- NbV2W9 [Immm]: HSE06 hybrid DFT ΔEf -0.08 eV per atom
- Ga6NP2As3 [Pm], point defect Zn_Ga (site 6 of 6), 1 out of 12: r2SCAN meta-GGA substitution energy E_sub 0.84 eV
- Mg4Pt2Ga3, thin (100)-oriented layer, ~14 Å thick, indexed on the ordered crystal's axes, outermost Mg replaced by Al: HSE06 hybrid DFT calculated energy band gap 0.00 eV
- CuBiO3, (001) film, about 13 Å thick (on the ordered crystal's own axes), with P for the outermost Bi: r2SCAN meta-GGA E_vac − E_VBM 6.90 eV
- MgGa2, (0001) film, about 10 Å thick, with Al for the outermost Ga: GGA-PBEsol electron work function 4.30 eV
- tin diselenide [R-3m], freestanding sheet, 1-layer: rVV10 cleaving energy 0.33 J/m^2
- FePd3Cu(001) [Cmcm], 3.9 Å thin film: HSE06 hybrid DFT mean density of states in a window of roughly ±0.2 eV centred on EF 0.356 states/eV per atom, near-EF spin polarization -17.86 %, maximum local spin moment 3.725 μ_B
- Sr2Rh5Zn5 [Pmmm], neutral point defect V_Rh (next to 3 Rh and 5 Zn), 24-atom simulation cell: r2SCAN meta-GGA mean density of states in a window of roughly ±0.4 eV centred on EF 0.523 states/eV per atom
- LaIn2S4 [Cmmm]: PET-OMAD-S (machine-learned potential) ΔEf -0.93 eV per atom
- Ba4BiI5 [Immm]: HSE06 hybrid DFT calculated largest energy gap near the Fermi level 1.887 eV, calculated ε(lowest unoccupied) − ε(highest occupied) 1.887 eV
- Y3AsS2(100) [Immm], 5.9 Å thin film: HSEsol electron work function 2.83 eV
- AuCuSn2 [P3m1]: optB88-vdW mean density of states in a window of roughly ±0.4 eV centred on EF 0.347 states/eV per atom